First-principles data

1. Pd5Cu2Sb in I4/mmm: LDA (remark: doubtful: it includes the strain energy of another functional's geometry) formation energy per atom -0.24 eV atom⁻¹
2. MnTiVS$_4$ in Cm: HSE06 highest spin moment of any atom 1.992 μ_B